Crystal	Space group	Theory	Volume [Å³/atom]
HgSbOSe	C2	PBEsol	21.1